bare TiN(100) versus amorphous SiO2 with 4.1 OH per nm², initial uptake of bis(cyclopentadienyl)dihydridomolybdenum with no inhibitor, precursor at 10 Pa; transition-state theory on r2SCAN+rVV10 (no better than guessing on published processes) (remark: this method missed its lab check on sticking probabilities; first steps on ideal surfaces, not a film's selectivity; one patch of a glass that a learned potential made; the slab has a lower form; this approach missed its lab check on selectivity; uptake on SiO2 may be too high; uptake on TiN(100) may be too high); log₁₀(r(TiN(100))/r(SiO2)), T = 350 °C: 6.4